DFT results

* conversion of adsorbed TaBr5 and adsorbed AlCl3 into adsorbed AlBrCl3 and adsorbed TaBr4 on Al-terminated Al3Ta(110): harmonic transition-state theory on rev-vdW-DF2 (remark: this method missed its lab check on barriers; close to its periodic image, so may depend on the cell's size; further bonds break past the saddle) log10 of the forward rate constant in s⁻¹ (200 °C, per site at unit coverages) 6.8, log10 of the forward rate constant in s⁻¹ (300 °C, per site at unit coverages) 7.7, log10 of the forward rate constant in s⁻¹ (400 °C, per site at unit coverages) 8.3, log10 of the backward rate constant in s⁻¹ (300 °C, per site at unit coverages) -0.3
* reaction RhCp(CO)* → Rh(CO)* + (Cp)* on Si-terminated MnP-type RhSi(011) (axes b < a < c): harmonic transition-state theory on optB88-vdW//rev-vdW-DF2 (remark: the same calculation in rev-vdW-DF2 missed its lab check on barriers; a much lower path may exist; DFT didn't follow the whole path) log10 of the forward rate constant in s⁻¹ (200 °C) -1.0, log10 of the forward rate constant in s⁻¹ (300 °C) 1.2, log10 of the forward rate constant in s⁻¹ (400 °C) 2.7, log10 of the backward rate constant in s⁻¹ (300 °C, per site at unit coverages) 2.4
* the reaction SiH2CH3* → SiHCH3* + H* on Ru(0001): harmonic transition-state theory on RPBE//rev-vdW-DF2 (remark: a bond is so stretched that an adsorbate may be little more than its pieces) log10 of the forward rate constant in s⁻¹ (200 °C) 11.5, log10 of the forward rate constant in s⁻¹ (300 °C) 11.7, log10 of the forward rate constant in s⁻¹ (400 °C) 11.9, log10 of the backward rate constant in s⁻¹ (300 °C, per site at unit coverages) 10.9
* hydrogen transfer from adsorbed CHC to the N-terminated ε-TaN(10-11) surface to form adsorbed C2: harmonic transition-state theory on optB88-vdW//rev-vdW-DF2 (remark: the same calculation in rev-vdW-DF2 missed its lab check on barriers) log10 of the forward rate constant in s⁻¹ (200 °C) 4.6, log10 of the forward rate constant in s⁻¹ (300 °C) 6.1, log10 of the forward rate constant in s⁻¹ (400 °C) 7.2, log10 of the backward rate constant in s⁻¹ (300 °C, per site at unit coverages) 1.6